{"formula": "InAuTi2", "sg": "P4/mmm", "xc": "r²SCAN", "calculated E_gap with SO coupling [eV]": 0.00}